| Compound | Space group | Theory | Result |
|---|---|---|---|
| Ba2MoN2 | P4/nmm | DFT (r2SCAN) | density 4.68 g/cm³; energy above competing phases 352 meV/atom; cohesive energy 4.37 eV/atom; states at Fermi level 0.49 per eV per atom |
| Sn3O5 | C2/c | r2SCAN+rVV10 | formation energy -1.81 eV/atom |